formula; symmetry; system; functional; mean isomer shift against Ir metal [mm/s]
Y2Ir3AuGa4; P-4m2, tetragonal; recoil-free γ-ray resonance absorption by iridium-193; r2SCAN meta-GGA; 0.55
Y3Ir3Si; C2/m; 193Ir Mössbauer spectrum; r2SCAN meta-GGA; 1.53
Sc4TaIr5; P4/mmm, tetragonal; recoil-free γ-ray resonance absorption by iridium-193; r2SCAN meta-GGA; 1.17
NbIr7; Fm-3m, cubic; recoil-free γ-ray resonance absorption by iridium-193; r2SCAN meta-GGA; 0.22
La2Ir4AuSb3; P-4m2; 193Ir Mössbauer spectrum; r2SCAN meta-GGA; -0.70
CaIr3Ga4; P4/mmm, tetragonal; recoil-free γ-ray resonance absorption by iridium-193; r2SCAN meta-GGA; 1.29
Mg6Ir11B5; Pmm2; 193Ir Mössbauer spectrum; r2SCAN meta-GGA; -0.16
MoIr2Pt; Ama2, orthorhombic; recoil-free γ-ray resonance absorption by iridium-193; r2SCAN meta-GGA; 0.34
CrRhIr2; Amm2; 193Ir Mössbauer spectrum; r2SCAN meta-GGA; 0.76
Mg3VIr4; P4/mmm, tetragonal; recoil-free γ-ray resonance absorption by iridium-193; r2SCAN meta-GGA; 0.20
HfTiIr2As2; Pm; 193Ir Mössbauer spectrum; r2SCAN meta-GGA; 0.48
La2Ir3PdAl4; P-4m2; 193Ir Mössbauer spectrum; r2SCAN meta-GGA; 1.30
Ti4Ir3; P-1, triclinic; recoil-free γ-ray resonance absorption by iridium-193; r2SCAN meta-GGA; 1.44
Y2ZrIr3; P-3m1, trigonal; recoil-free γ-ray resonance absorption by iridium-193; r2SCAN meta-GGA; 1.47
Ca2Ir3PdGe4; P-4m2; 193Ir Mössbauer spectrum; r2SCAN meta-GGA; 0.52
LaYIr2Ga4; Amm2, orthorhombic; recoil-free γ-ray resonance absorption by iridium-193; r2SCAN meta-GGA; 0.67